With r2SCAN+rVV10, we obtain for Ta2MoS6 [C2/m] a permittivity at 633 nm (ε1) of 13 and a permittivity at 633 nm (ε2) of 7.4.
Calculations on NiPdAuIn [Pmmm] with r²SCAN yield a permittivity at 633 nm (ε1) of -6.3 and a permittivity at 633 nm (ε2) of 22.